compound & symmetry & case & theory & DOS near EF (about ±0.4 eV) [states/eV per atom] \\
\hline
AgCuTl₂Cl₆ & I4/mmm, no. 139 & neutral Cl vacancy defect (site 2 of 2), calculated in a cell of 30 atoms & r2SCAN+SOC & 0.294 \\
Ti₃PtSi₄ & Pm, no. 6 & Mo replacing Ti (site 3 of 3), sublattice concentration 1/12 & r2SCAN & 0.550 \\